2H-NbS2 (P63/mmc) / rev-vdW-DF2 / energy of formation -1.1 eV/atom; vs experiment: NbS2 (phase not stated): formation enthalpy -356 kJ/mol (298.15 K)
tetragonal chromium tantalate (CrTaO4) (I41md), (1 1 0) facet / DFT (r2SCAN) / surface energy 1.4 J/m2
orthorhombic CdZn2Se2S (Cmc21) / r2SCAN+rVV10 / net moment 0.0 μB/atom
(3 3 2)-oriented tetragonal Mo5Cr4 surface (I4/mmm), nonmagnetic calculation / DFT (LDA) / surface energy 3.3 J/m2
trigonal MgZn4O5 (P3m1) / the study of doping limits (r2SCAN, against HSE06's band edges) / p-type doping limit above the valence-band top 0.08 eV
defect chalcopyrite cadmium gallium selenide / DFT (r2SCAN) / net moment 0.0 μB/atom
(1 0 3)-oriented tetragonal spinel MnV2O4 surface (I41/amd) / DFT (r2SCAN) (remark: may be polar) / surface energy 1.5 J/m2
orthorhombic potassium cadmium trichloride (KCdCl3) (Pnma) / QSGW with the vertex / band gap by QSGW with the vertex 6.99 eV / least direct gap by QSGW with the vertex 7.25 eV
δ-Ni2Al3 / phonons alone in r2SCAN, at 300 K / mean free path of electrons at 300 K in r2SCAN 31.2 nm
orthorhombic Pr2Ti3O8Br2 (Pbcn) / hybrid DFT (HSE06) (remark: 4f levels left out) / calculated least direct gap 4.06 eV / calculated band gap with spin-orbit coupling 3.95 eV
(1 0 1)-oriented orthorhombic LiSr3Pd surface (Pnma) / DFT (r2SCAN) / work function 2.8 eV
(1 1 2)-oriented α-caesium molybdate surface / r2SCAN+rVV10 / surface energy 0.4 J/m2
monoclinic Dy4Te3S4 (C2/m) / hybrid DFT (HSE06) (remark: 4f levels left out) / calculated band gap 2.1 eV
monoclinic Ca5ZnO6 (C2/m) / HSE06 with spin-orbit coupling where it matters, over all directions / mean electron mass 0.42 m_e
C4S6 (P21/c), (10-4) surface / r2SCAN+rVV10 / surface energy 0.2 J/m2
monoclinic V2Cr2C3 (C2/m) / DFT-PBEsol / calculated band gap 0.0 eV